Simulation summary

* Y2PtGa3 (Cm), (20-1) surface: r2SCAN (remark: on the first side of (20−1), S next to Y, H to Pt) adsorption energy ΔE_ads of H2S dissociated into neighboring fragments, calculated with r2SCAN -2.45 eV
* AlPd2Pr (Pnma, #62), (101) surface plane: r2SCAN (remark: on (101), S next to Al and Pr, H to Pd and Pr) adsorption energy ΔE_ads of H2S dissociated into neighboring fragments, calculated with r2SCAN -2.00 eV
* LuPdGa (Pnma), (210) surface: r2SCAN (remark: on (210), S next to Lu, H to Ga, Lu and Pd) adsorption energy ΔE_ads of H2S dissociated into neighboring fragments, calculated with r2SCAN -2.11 eV
* Mn3Pt5 (Cmmm, #65), (221) surface plane: r2SCAN (remark: on (221), S next to Mn, H to Pt) adsorption energy ΔE_ads of H2S dissociated into neighboring fragments, calculated with r2SCAN -1.61 eV